Simulation summary

Q: What does r²SCAN+D4 give for WSb2O6 (P2_1/c)?
A: The share of Sb s in the valence edge is 24 %.